Benchmark for Ca2Mn(PO4)2·2H2O (P-1)

Density
- calculated, r²SCAN+U: 3.11 g/cm³
- calculated, r²SCAN+U+rVV10: 3.15 g/cm³
- expt.: 3.08 g/cm³ (fairfieldite, single crystal, measured specific gravity)
- expt.: 3.095 g/cm³ (fairfieldite, single crystal, calculated from X-ray cell)